{"compound": "ScSbSe3", "space_group": "#11", "system": "sheet, 1L", "method": "vdW-DF-C09", "IP [eV]": 5.45}
{"compound": "CaAg2S2", "space_group": "P-3m1", "system": "(11-20) surface, 4.1 Å film", "method": "DFT-PBEsol", "IP [eV]": 4.68}